* amorphous InGaZnO4 (cooled at 3 K/ps), Ga atom (bonded to 4 O and 1 H; to 4 O without the defect; 1.95 Å from the defect) at an O vacancy holding one H (charge -1; as H on metal; the missing O was bonded to 3 In; nearest metals In at 1.9 Å, In at 1.9 Å, In at 2.0 Å, Zn at 2.9 Å and Ga at 3.5 Å): HSE06 on r2SCAN geometries (remark: such values missed their lab check; a learned potential made the glass; metals trap two of the electrons, and in HSE06 such forms are almost never as stable as charge +1; includes a lasting rearrangement of the glass) quadrupole coupling C_Q of ⁷¹Ga 6.4 MHz